DFT results

* CsTlMnCl6 in F-43m: HSEsol net magnetization 0.0 μ_B/atom
* AgC<sub>2</sub>Sb in C2/m, No. 12: r²SCAN+rVV10 net magnetization 0.0 μ_B/atom
* Pd<sub>3</sub>AgGe in P2<sub>1</sub>/c, No. 14: r²SCAN net magnetization 0.0 μ_B/atom
* BaAc3Mn4O12 in I4/mmm: r²SCAN net magnetization 0.8 μ_B/atom
* ordered Ge<sub>0.25</sub>Si<sub>0.75</sub> in C222<sub>1</sub>, No. 20: r²SCAN net magnetization 0.0 μ_B/atom
* Mo3BN5 in P63/mmc: r²SCAN net magnetization 0.0 μ_B/atom
* Ni3SnO5 in Pc: r²SCAN+U+rVV10 net magnetization 0.0 μ_B/atom
* La<sub>2</sub>PtGe<sub>2</sub> in P4<sub>2</sub>mc, No. 105: GGA-PBEsol net magnetization 0.0 μ_B/atom
* Ba<sub>2</sub>La<sub>2</sub>NiAs<sub>4</sub> in P2<sub>1</sub>/c, No. 14: r²SCAN (remark: the magnetic order is undecided) net magnetization 0.0 μ_B/atom
* Mn<sub>4</sub>Si<sub>3</sub> in Cmcm, No. 63: r²SCAN (remark: the magnetic order is undecided) net magnetization 0.2 μ_B/atom
* Ti2FeIr in P4/mmm: r²SCAN net magnetization 0.2 μ_B/atom
* Li<sub>2</sub>Cu<sub>4</sub>AuAsCl in P4/nmm, No. 129: r²SCAN net magnetization 0.0 μ_B/atom
* ZnMn<sub>2</sub>S<sub>3</sub> in Cmc2<sub>1</sub>, No. 36: r²SCAN net magnetization 0.0 μ_B/atom
* NiPd<sub>4</sub>Au<sub>6</sub> in C2/m, No. 12: OFR2 (remark: the magnetic order is undecided) net magnetization 0.0 μ_B/atom
* YRhZnSi in Cmcm, No. 63: r²SCAN net magnetization 0.0 μ_B/atom
* Cu<sub>8</sub>MnTa<sub>10</sub>F<sub>60</sub> in I4/m, No. 87: r²SCAN+U (remark: the magnetic order is undecided) net magnetization 0.1 μ_B/atom